{"formula": "Ce3Co2Ge7", "sg": "No. 65", "xc": "r2SCAN", "ΔH_f [eV/atom]": -0.61}
{"formula": "CsNaCuS3", "sg": "No. 5", "xc": "r2SCAN", "ΔH_f [eV/atom]": -0.76}